Simulation summary

Formula & Space group & Case & Method & Remark & Result \\
\hline
MoLa3O7 & P212121 & 300 K & r2SCAN+U & - & phonon frequency at which cumulative κ_lat reaches 50% of the total 41 1/cm; phonon frequency at which cumulative κ_lat reaches 90% of the total 194 1/cm \\
VBa2O4 & P21/c & - & r2SCAN+U & - & RMS atomic displacement (O, a axis, 298 K) 0.121 Å; root-mean-square displacement of oxygen atoms along b at 298 K 0.114 Å; √⟨u_c²⟩ of O at 298 K 0.127 Å \\
WO2F & C2/c & 300 K & r2SCAN+U & - & median MFP of heat-carrying phonons 12 nm; median group velocity vg of the heat carriers 4.4 km/s; median relaxation time τ of the heat carriers 2.1 ps \\
Si3As4 & P-43m & - & DFT (r2SCAN) & - & square root of the per-axis mean-square displacement (MSD) of Si at 298 K 0.087 Å; square root of the per-axis mean-square displacement (MSD) of As at 298 K 0.089 Å \\
GaBaPO & P3m1 & - & DFT (r2SCAN) & - & excess energy of the non-polar reference phase over the polar crystal 382 meV atom⁻¹ \\
CdMg5O6 & C2/m & electron carriers & HSE06+SOC & - & max. power factor/τ (T = 300 K) 2.4 ×10¹⁰ W/(m K² s); max. power factor/τ (T = 600 K) 6.6 ×10¹⁰ W/(m K² s); max. power factor/τ (T = 900 K) 12 ×10¹⁰ W/(m K² s) \\
W3MoTe2Se6 & P-6m2 & at 600 K & r2SCAN+rVV10 & - & cubic anharmonic force as a percentage of the harmonic force at classical thermal displacements 18; Γ_4ph as a percentage of Γ_total for heat-carrying phonons 5; tunnelling contribution as a percentage of thermal conductivity 0.00 \\
monoclinic GeAs & - & - & r2SCAN+rVV10 and r2SCAN & - & frequency ω of the strongest infrared-active mode 256 1/cm; integrated IR intensity (strongest peak) 48.6 km/mol; IR intensity summed over all modes 114 km/mol; highest polar longitudinal optical phonon frequency 302 1/cm \\
MoWTe3Se & P3m1 & 300 K & r2SCAN+rVV10 & - & median heat-carrier speed in the least thermally conductive direction 1.3 km/s; median relaxation time of heat-carrying phonons along the lowest-κ direction 130 ps \\
K3TmP2O8 & P21/m & 300 K & DFT (r2SCAN) & - & phononic part of the thermal conductivity for heat flow along the crystallographic a axis 0.96 W/(m·K); b-direction phonon thermal conductivity kph 1.6 W/(m·K); κL along c 1.4 W/(m·K) \\
HgGeS & Pmmn & - & r2SCAN+SOC & The undoped crystal's own electrons and holes change the coefficient by 10 μV/K or more up to 10²⁰ per cm³ at 300 K, up to 10²⁰ at 600 K and up to 10²⁰ at 900 K, and the second set's often at heavier doping and lower temperature too. Those values, of which some even have their sign reversed, hang on the overlap, and on giving electrons and holes the same relaxation time. r2SCAN can close a real gap. HSE06 gives these bands no gap & undoped conductivity σ along lattice vector c divided by scattering time τ at room temperature 22 ×10¹⁸ per Ω m s; undoped conductivity σ along lattice vector c divided by scattering time τ at 600 K 24 ×10¹⁸ per Ω m s; undoped conductivity σ along lattice vector c divided by scattering time τ at 900 K 28 ×10¹⁸ per Ω m s \\
VTl3S4 & I-43m & - & r2SCAN+rVV10 and r2SCAN & signs depend on the cell's orientation & piezoelectric tensor component e14 -0.58 C m⁻² \\
Mn5LaSr4O13 & Pm & - & r2SCAN+U and HSE06 & - & max. longitudinal piezo coefficient e 0.20 C m⁻²; highest longitudinal piezoelectric charge constant d 1.3 pC/N; largest shear piezoelectric strain coefficient 1.6 pC/N; magnitude of the hydrostatic piezoelectric coefficient dh 0.6 pC/N; max. longitudinal piezo voltage constant g 7.0 mV m/N; largest squared electromechanical coupling coefficient for thickness vibration 0.1 % \\
PtGe2Te2Se2 & C2/m & electron carriers & HSE06+SOC & - & absolute Seebeck coefficient S(T = 600 K) at doping level N = 1e+18 cm⁻³ -319 μV K⁻¹; absolute Seebeck coefficient S(T = 600 K) at doping level N = 1e+19 cm⁻³ -292 μV K⁻¹; absolute Seebeck coefficient S(T = 600 K) at doping level N = 1e+20 cm⁻³ -177 μV K⁻¹; absolute Seebeck coefficient S(T = 600 K) at doping level N = 1e+21 cm⁻³ -83 μV K⁻¹ \\
SrAg5 & P6/mmm & - & DFT (r2SCAN) & - & temperature coefficient of resistance (TCR) at room temperature 0.34 % per K; resistivity ρ at T = 77 K 1.7 μΩ cm; resistivity of a 8 nm nanowire along the most favorable of the three axes at room temperature 12 μΩ cm; current-weighted electron mean free path at room temperature 15 nm; τ_Drude (300 K) 15 fs; electronic thermal conductivity κe at room temperature estimated using the Wiedemann-Franz law 94 W/(m·K) \\
Ti2CsCl7 & P21/m & 300 K & r2SCAN+U+rVV10 & - & phononic part of the thermal conductivity for heat flow along the crystallographic a axis 0.46 W/(m·K); b-direction phonon thermal conductivity kph 1.3 W/(m·K); κL along c 0.58 W/(m·K) \\